* příbramite (copper antimony diselenide), biaxial ε_∥ = -1.5%, (001) plane: PBEsol electron effective mass m* 0.49 m_0
* ordered Ge₀.₁Si₀.₉ in Cm, monoclinic, at a pressure of 1.5 GPa: LDA electron effective mass m* 0.26 m_0
* gold(I) iodide, nanosheet: revPBE+D3(BJ) (remark: doubtful: it relaxed to a cell whose proportions differ from the given one's by over 8%) electron effective mass m* 1.06 m_0
* gamma-tungsten trioxide, biaxial ε_∥ = +3%, (001) plane: mBJ (remark: doubtful) electron effective mass m* 0.48 m_0 [experiment: unstrained WO3 (P21/c): electron mass 0.9 m_e (298 K, approximate value)]
* Al2 Ga1 In1 O6 in R3, rhombohedral, biaxial ε_∥ = -1%, (101̄0) plane: PBE electron effective mass m* 0.28 m_0
* Bi4 Ge1 Te7 in P3̄m1, trigonal, uniaxial [112̄0] strain of +3.6%: rev-vdW-DF2 (remark: doubtful: the gap is so narrow that the bands may be inverted) electron effective mass m* 0.11 m_0 [experiment: Bi4 Ge1 Te7 (P-3m1): electron mass 0.27 m_e (conductivity mass, strongly degenerate n-type, reflectivity)]
* Ca1 In2 O6 Zr1 in R32, rhombohedral: PBE electron effective mass m* 0.46 m_0
* O8 Sb2 Zn3 in C2/c, monoclinic: PBEsol electron effective mass m* 0.29 m_0
* In1 N3 Sc2 in Immm, orthorhombic: LAK electron effective mass m* 0.46 m_0
* Hf1 O6 Pb2 Ti1 in Amm2, orthorhombic: r²SCAN (remark: doubtful) electron effective mass m* 1.24 m_0
* Al1 Ga3 O8 Zn2 in R3̄m, rhombohedral: PBEsol electron effective mass m* 0.26 m_0
* Cd1 Pb3 Se2 Te2 in R3m, rhombohedral, +0.75% [112̄0]/[11̄00] shear strain: PBE (remark: doubtful) electron effective mass m* 0.18 m_0